r²SCAN+rVV10 on r²SCAN geometries run on bare silicon (100) with p(2×2) dimer buckling, one impact of a neutral 75 eV Ar atom, incident along the normal, on a line that passes 1.79 Å from Si at the top and 0.84 Å from Si 1.4 Å below the top, slab at 0 K, at the moment of the greatest force on the projectile (remark: not checked against measurements; one trajectory, not a mean) finished: potential energy (relative to the slab at rest and the projectile far away) = 21.18 eV